Crystal	Symmetry	Method	Shear modulus (Hill average) [GPa]	Young's modulus (Hill average) [GPa]	Poisson's ratio (Hill average)	Longitudinal speed of sound in a polycrystal [km/s]	Transverse speed of sound in a polycrystal [km/s]	Elastic Debye temperature [K]
monoclinic ordered Hf0.25Zr0.75Al	Cm	PET-OMAD-S (machine-learned potential)	62.42	155.9	0.249	5.529	3.196	395.7